{"formula": "CaCdTe2", "sg": "Pna21", "xc": "r2SCAN+rVV10", "magnetic moment [Bohr magnetons per atom]": 0.0}
{"formula": "LaCuS2", "sg": "P21/c", "xc": "r2SCAN meta-GGA", "magnetic moment [Bohr magnetons per atom]": 0.0}
{"formula": "PaVO5", "sg": "Pnma", "xc": "r2SCAN meta-GGA", "magnetic moment [Bohr magnetons per atom]": 0.0}
{"formula": "InAlAs2", "sg": "R3m", "xc": "r2SCAN meta-GGA", "magnetic moment [Bohr magnetons per atom]": 0.0}